At the HSE level, tetragonal GdHoCu₂O₂Se₂ in P4mm (remark: 4f levels left out) shows a calculated band gap of 2.39 eV. At the HSE level, trigonal RbCaNpCl₆ in P3̄1c shows a calculated band gap of 3.82 eV. At the HSE level, monoclinic BaAsSe₂ in C2 shows a calculated band gap of 1.93 eV. According to r²SCAN, tetragonal SrTiPt in P4/nmm has a calculated band gap of 0.00 eV.